DFT results

Calculations on C7H12N2Cl2 (C2/m, no. 12) with r2SCAN+D4 yield a density of 1.39 g/cc and an E_hull (compound itself excluded from the hull) of 238 meV per atom.
With hybrid DFT (HSE06), we obtain for the sodium silver telluride NaAgTe (Pnma, no. 62) a calculated band-gap energy of 1.25 eV.
Calculations on the praseodymium platinum boride PrPt4B (P6/mmm, no. 191) with DFT (r2SCAN) yield a formation energy per atom of -0.85 eV per atom.
Calculations on the rubidium bismuth sulfide RbBiS2 (R-3m, no. 166) with DFT (LDA) yield a mean atomic volume of 27.0 Å3/atom.